wurtzite AlN, (H_i + Zr_Al) complex, charge +1, spin 1/2, about Cs symmetry, nucleus: Al with 4 N at 1.88 to 1.90 Å, 3.63 Å from the atom with the most spin
functional: r²SCAN on HSE06 geometries
remark: this charge is never the stable one; the isotropic part lacks core polarization
²⁷Al isotropic hyperfine coupling constant: 9.14 MHz
axial part b of the aluminum-27 hyperfine interaction (A∥ = A_iso + 2b): 0.88 MHz